* RbKLi2Se2 (P4mm), -3% biaxial strain in the (110) plane: DFT-LDA E_strain 9.531 meV atom⁻¹, mean in-plane normal stress in the tension-positive convention -2.320 GPa
* Pb3Mg2S3Se2 (R-3m), +2% biaxial strain parallel to (10-10): DFT-LDA calculated minimum direct energy gap 0.674 eV
* TeSe2 (C2), -2% uniaxial strain along [010]: HSE06+D3 calculated energy gap 1.56 eV
* YLuNb2O8 (Cm): MACE-MPA-0 (machine-learned potential) GH 38.61 GPa, isotropic Young's modulus in the Voigt–Reuss–Hill (VRH) scheme 105.3 GPa, νH 0.364, vL (polycrystal) 5.929 km/s, speed of sound (shear waves, polycrystal) 2.743 km/s, Debye temperature from elastic wave velocities 368.3 K